Simulation summary

Within HSE06 hybrid DFT, the O-site N dopant in amorphous InGaZnO (In/Ga/Zn = 1/1/4) (at an O site with original bond lengths of 1.90 and 1.91 Å (Zn–O) and 2.07 Å (In–O), E_F at the CBM, relative to ½N2 and ½O2) (remark: a learned potential made the glass; not checked against measurements, and a related check on crystals missed; a single hole may be bound too weakly; one site in one model; may include the glass's own relaxation) is found to have a defect formation energy, q = 0 of 4.44 eV.
Within r²SCAN+rVV10//rev-vdW-DF2, the reaction Mo(HF)NF2* → MoNF2* + HF* on Mo/N-terminated β-Mo2N(001) (remark: this method puts whole depositions too far uphill) is found to have a ΔE_rxn (species adsorbed separately) of 0.16 eV.
SiCl2F2* → SiClF2* + Cl* on Ni/Si-terminated NiSi(111) was studied in rev-vdW-DF2 (remark: not checked against measurements), where its ΔE_rxn (species adsorbed separately) equals -1.37 eV.
A Si atom (bonded to N and 3 C) of intact adsorbed SiMe3(NMe2) on bare monoclinic ZrO2(-111) (coverage 0.75 per nm²) was studied in r²SCAN ΔSCF on r²SCAN+rVV10 geometries (remark: its lab check passed, but had no case like this), where its Si 2p3/2 binding energy (referenced to the vacuum level of the adsorbate-free surface, calibrated to one measured line) equals 106.11 eV.
A Zn atom (bonded to 4 O at 1.98 to 2.01 Å) in amorphous InGaZnO4 (no defects, quench #2) was studied in LAK on r²SCAN geometries (remark: such values missed their lab check; a learned potential made the glass), where its ⁶⁷Zn quadrupole coupling constant (C_Q) equals 16.7 MHz.
gaseous In(NH3) (name: ammineindium) was studied in ωB97X-D3(BJ), where its zero-point energy equals 0.967 eV, its lowest harmonic vibrational frequency equals 178 cm-1 and its highest harmonic frequency equals 3633 cm-1.
a substitutional chlorine impurity (Cl_O) in an amorphous oxide of In and Zn in the atomic ratio 1:1 (O site, host d(O–In) = 2.08, 2.09, 2.26, 2.33 Å, E_F = E_CBM, μ = ½E(Cl2) and ½E(O2)) was studied in DD-PBE0 (remark: a learned potential made the glass; not checked against measurements; one site in one model; includes a lasting rearrangement of the glass), where its defect formation energy, q = +1 equals 1.79 eV.
Silver at the titanium position in tetragonal TiAl3 (titanium trialuminide) in No. 139 (Δμ_i ≤ 0 and vacancy E_f ≥ 0 as the only bounds on the rich limits, no limits from other compounds) was studied in PBEsol on r²SCAN geometries (remark: not checked against measurements), where its solution energy of Ag under Ti-rich conditions, relative to bulk Ag equals 1.96 eV and its solution energy of Ag under Al-rich conditions, relative to bulk Ag equals 0.34 eV.
aqueous [Ru(C4H3O6)(H2O)3] (octahedral, doublet, ligand bound by 1 alcohol O and 2 carboxyl O, protonated at alcohol O; ligand, in any protonation state: L-tartrate) was studied in B3LYP-D4/C-PCM with no outer waters, where its highest harmonic frequency equals 3802 cm-1.
A gallium-site vacancy next to a nitrogen-site vacancy in GaN (gallium nitride) (charge +1, spin 1/2, about C1 symmetry, nucleus: N with 3 Ga at 1.92 to 1.93 Å, with the most spin) was studied in HSE06 hybrid DFT, where its nitrogen-14 hyperfine interaction tensor eigenvalue closest to zero equals -0.75 MHz, its intermediate-magnitude principal value of the ¹⁴N hyperfine tensor equals -0.80 MHz, its ¹⁴N hyperfine A-tensor eigenvalue with the largest absolute value equals 114 MHz and its core contribution to A_iso(¹⁴N) equals -39.0 MHz.
the reaction C2H4* + O* → CH2CH* + OH* on Mo(321) was studied in r²SCAN+rVV10//rev-vdW-DF2 (remark: not checked against measurements), where its ΔE_rxn (species adsorbed separately) equals 0.29 eV.
tetragonal La:ZrO2 (space group P42/nmc) with 6.25% La on the cation sublattice, 1.56% compensating vacancies on the O sublattice and sequential dopant filling of adjacent cation layers perpendicular to the polar phase's c axis (Zr30La2O63 periodic cell, no epitaxial constraint, relaxed lattice) was studied in r²SCAN+rVV10 (remark: not checked against measurements), where its ε_∞ (mean) equals 5.06.
The reaction Pd(CO)* + CO(g) → Pd(CO)2* at a top Pd atom (originally bonded to 4 Cl) on (110)-oriented α-PdCl2 (surface area of 1.55 nm² per cell) was studied in HSE06-D3(BJ)//r²SCAN+rVV10 (remark: not checked against measurements; a state may be metastable), where its reaction energy of ligand uptake equals -0.44 eV.
aqueous-phase scission of the silicon–oxygen bond in Si(OH)F2-OSiH3 (a molecular model for SiO2) by HCl (associative route in 1 M pre-associated etchant with 3 extra explicit solvent waters) was studied in LC-ωPBE-D3(BJ)/SMD//B3LYP-D4 (remark: this method missed its lab check; the change with temperature is unreliable), where its log10 of the Eyring rate constant per bond (s⁻¹) at 80 °C and 1 M preassociated etchant equals -1.0.
An O atom (neighbours In at 2.12 Å (which has 4 O), In at 2.19 Å (5 O), In at 2.27 Å (7 O), In at 2.28 Å (5 O); 2.64 Å from the defect) at an O vacancy (charge +1; the missing O was bonded to 2 In and 1 Ga; nearest metals Ga at 2.0 Å, In at 2.1 Å, In at 2.2 Å, Ga at 3.7 Å and In at 3.7 Å) in In-Ga-O in the amorphous phase (In:Ga at. ratio 1:1) was studied in r2SCAN meta-GGA (remark: not checked against measurements; a learned potential made the glass; this form is never the stable one in HSE06), where its one-third of the trace of the ¹⁷O hyperfine tensor equals -78.0 MHz, its principal value of A(¹⁷O) with the smallest magnitude equals -65.0 MHz, its principal ¹⁷O hyperfine coupling constant of intermediate magnitude equals -66.0 MHz and its ¹⁷O hyperfine coupling A_zz (largest-magnitude principal value) equals -102 MHz.
Within r²SCAN+rVV10, polar orthorhombic (Pca21) Hf0.5Zr0.5O2 with Y on 6.25% of the cation sites and compensating vacancies on 1.56% of the O sites (clamped to the polar phase's (001) plane at 0% biaxial strain, in its own lowest orientation, one quasi-random Hf15Zr15Y2O63 cell) (remark: not checked against measurements) is found to have a minimum pseudocubic lattice parameter of 5.055 angstrom, a pseudocubic lattice parameter b_pc, with a_pc ≤ b_pc ≤ c_pc of 5.092 angstrom and a maximum pseudocubic lattice parameter of 5.262 angstrom.
Within ωB97X-D3(BJ), gaseous AlCl2(NEtMe) (name: dichloro(ethylmethylamido)aluminium) is found to have a zero-point energy of 3.136 eV.
An In atom (neighbours O at 2.08, 2.12, 2.17 and 2.42 Å; H at 1.73 Å; nearest metal Zn at 3.05 Å; 1.73 Å from the defect) at an O vacancy holding two H (charge 0; as two H on metals; the missing O was bonded to 3 In and 1 Zn; nearest metals In at 2.1 Å, Zn at 2.3 Å, In at 2.5 Å, In at 2.6 Å and Zn at 3.4 Å) in a-InGaZnO (In:Ga:Zn = 1:1:2) was studied in r2SCAN meta-GGA (remark: such values missed their lab check, which had only other elements; a learned potential made the glass; includes a lasting rearrangement of the glass), where its indium-115 quadrupolar coupling C_Q equals -447 MHz and its asymmetry parameter of the nuclear quadrupole interaction equals 0.65.
Within rev-vdW-DF2, adsorbed CH3NH on Si-terminated C54-TiSi2(111) is found to have a shortest N-Si distance (adsorbate N, surface Si) of 1.80 angstrom, a shortest N-Ti distance (adsorbate N, surface Ti) of 2.31 angstrom, an internal C-H bond length of the adsorbate of 1.10 angstrom, an internal C-N bond length of the adsorbate of 1.48 angstrom and an internal N-H bond length of the adsorbate of 1.02 angstrom.
An O atom (neighbours Zn at 2.05 Å (which has 4 O), Zn at 2.06 Å (4 O), In at 2.13 Å (5 O), In at 2.38 Å (5 O); 2.29 Å from the defect) at an O vacancy holding one H (charge +1; as H on metal; the missing O was bonded to 3 In and 1 Ga; nearest metals Ga at 1.8 Å, In at 2.4 Å, In at 2.5 Å, In at 2.5 Å and Ga at 3.6 Å) in amorphous In-Ga-Zn oxide (In:Ga:Zn = 2:1:2) was studied in HSE06 ΔSCF on r²SCAN geometries (remark: not checked against measurements; a learned potential made the glass; without the cell's charged background, about 0.2 eV higher per unit of positive charge), where its XPS chemical shift ΔE_b of the O 1s level relative to its mean in the defect-free film equals 0.02 eV.
An O atom (bonded to 1 Ga and 3 Zn; 3.24 Å from the defect) at an O vacancy (charge +2; the missing O was bonded to 1 Ga and 2 Zn; nearest metals Zn at 2.4 Å, Zn at 2.6 Å, Ga at 2.8 Å, Ga at 3.4 Å and Ga at 3.4 Å) in a-InGaZnO (In:Ga:Zn = 1:3:2) was studied in HSE06 on r²SCAN geometries (remark: such values missed their lab check; a learned potential made the glass), where its C_Q(¹⁷O) equals 2.15 MHz.
The reaction B-O + NH3 → B-NH2 + H-O of one molecule with one B-O bond in BPSG dielectric containing three boron and two phosphorus atoms per 14 silicon atoms (represented by Si28B6P4O75) (at one 1.37 Å bond picked for a low transition state, with the attacked B bonded to 3 O, and the leaving O to 1 B and 1 Si at an angle of 144° to the bond, with the molecule beside it, before it reacts) was studied in r²SCAN+rVV10 (remark: the glass is a bond-switching model), where its partial charge of the attacked boron from Bader analysis equals 2.43 e, its partial charge (Bader) on the leaving O equals -1.62 e, its Bader charge on the N atom of the molecule equals -1.36 e and its partial charge (Bader) on the transferred H equals 0.48 e.
A surface N atom (bonded to H and Si, and to Si of the adsorbate; accepting an H bond from N, donating an H bond to N; level with the adsorbate-free surface's top heavy atom) beside the adsorbed product of the step N-H* + SiMe3Cl → N-SiMe3* + HCl on β-Si3N4 (0001) with surface densities of 6.0 nm⁻² for NH2 and 6.0 nm⁻² for NH (surface coverage 0.67 nm⁻²) was studied in r²SCAN ΔSCF on r²SCAN+rVV10 geometries (remark: its lab check passed, but had no case like this; the product may have lower forms), where its N 1s binding energy (referenced to the vacuum level of the adsorbate-free surface, calibrated to one measured line) equals 401.05 eV, its N 1s CLS relative to the substrate component equals 0.63 eV, its N 1s BE shift from the substrate line (initial-state part only) equals 0.22 eV and its final-state contribution to the N 1s core-level shift relative to the substrate peak equals 0.41 eV.
Within r2SCAN meta-GGA, tantalum at the coincidence-lattice interface of copper (111) with the (0001) face of β-phase Si3N4 (substitutional at the Cu site under greatest compression, 0.50 nm² per solute, 9:1 supercell matching, rotation 0°, in-plane strain in Si3N4 of -0.3% and -0.3%) (remark: not checked against measurements; an idealized interface, with no sites tried inside the Si3N4) is found to have a dopant or impurity segregation energy, bulk Cu substitutional site as zero (negative if trapped) of 0.18 eV.
(O2)_i in amorphous In–Ga–Zn–O (In:Ga:Zn = 2:1:3) (site adjoining a void, optimized at q = 0 to O2 of spin multiplicity 3, one O with a 2.63 Å bond to In, the other with no M–O bond) was studied in HSE06 (relaxed in HSE06) (remark: a learned potential made the glass; not checked against measurements, and a related check on crystals missed; one site in one model), where its U_eff equals 0.08 eV.
Within DD-RSH-CAM, sodium at an interstitial site in GaAs (gallium arsenide) (remark: a lower state may be missing; this method missed its lab check) is found to have a highest stable defect charge state of 1 e and a lowest thermodynamically stable charge state of 0.00 e.
Within HSE06 on r²SCAN geometries, the intrinsic stacking fault on (111) in InAs in F-43m (under 2% compressive biaxial strain in the plane, repeated every 50 Å) (remark: not checked against measurements) is found to have a theoretical E_g without the fault of 0.422 eV.
H3O⁺-assisted hydrolysis of In(OH)2(H2O)–AsH2 (a cluster mimicking InAs) at the In–As bond in water (with 3 extra water molecules treated explicitly, 1 mol L⁻¹ etchant, via hydrolysis) was studied in ωB97M-V/C-PCM//B3LYP-D4 (remark: this method missed its lab check; the change with temperature is unreliable; the metal has fewer neighbors than in many solids, so may react far more easily than its film; the metal may hold too few waters; ωB97M-V's barriers on metals are below measured ones), where its log10 k (Eyring, per bond, k in s⁻¹, 80 °C, 1 M etchant) equals -5.6 and its log10 k (Eyring, per bond, k in s⁻¹, 160 °C, 1 M etchant) equals -2.3.
Within transition-state theory on rev-vdW-DF2//r²SCAN+rVV10, the reaction O-H* + Ru(tmm)(CO)3 → O-Ru(CO)3(tmm·H)* (Ru(tmm)(CO)3 = tricarbonyl(trimethylenemethane)ruthenium) at a full inhibitor layer of butyl(dimethylamino)dimethylsilane (bound by SiMe2(nBu)(NMe2) + H* → SiC6H15* + C2H7N; 2.1 per nm²), less one molecule per cell, on amorphous SiO2 with 4.1 OH per 100 Å² of surface (1.45 nm² supercell, gas pressure 10 Pa) (remark: not checked against measurements; from a constrained structure, not a true saddle; one patch of a glass that a learned potential made; the slab has a lower form; with estimated vibrations) is found to have an Arrhenius activation energy of the reaction from the adsorbed state at 250 °C of 1.17 eV, a decadic logarithm of the rate coefficient in s⁻¹ for reaction out of the adsorbed state at 250 °C of 0.7, a common logarithm of the rate coefficient for the reverse process (per second) at 250 °C of 2.7 and a log10 of the forward rate per site in s⁻¹ at 250 °C, ignoring the reverse reaction of -8.3.
acetic acid adsorbed on hydroxylated bixbyite Y2O3(111), with 3.1 bridging OH per nm² (coverage 0.52 per nm², reacted: split into C2H3O2 (on Y) and H (on O), 1 O-H bond opened) was studied in r²SCAN+rVV10 (remark: not checked against measurements; other products may be lower), where its adsorption energy with surface reaction, referenced to the gas-phase molecule (exothermic negative) equals -2.75 eV.
Within rev-vdW-DF2//r²SCAN+rVV10, the reaction [C4H4N]* + HfCp(NMe2)3 → NMe2* + [C4H4N]Hf(C5H5)(NMe2)2* (HfCp(NMe2)3 = (cyclopentadienyl)tris(dimethylamido)hafnium) at a full inhibitor layer of pyrrole (bound by pyrrole → C4H4N* + ½ H2; 4.0 per nm²), less one molecule per cell, on pristine Cu(111) (A = 1.48 nm² per cell) (remark: not checked against measurements; from a constrained structure, not a true saddle) is found to have a saddle-point energy relative to the isolated reactants of -0.08 eV and a surface reaction barrier starting from the adsorbed state of 0.88 eV.
Si on Al's site in alpha-Al2O3 in R-3c (charge +1, no free-carrier scattering, 1e20 defects/cm³, averaged over directions) was studied in r²SCAN + T-matrix and Boltzmann transport (remark: this method missed its lab check on dopants that give free carriers), where its κ_lat at 300 K with the defects modeled as pure mass disorder equals 39.5 W m⁻¹ K⁻¹.